DFT results

PtPd (P-6m2), neutral Pt vacancy, 36-atom cell, Pt-rich / r2SCAN / defect formation energy 1.37 eV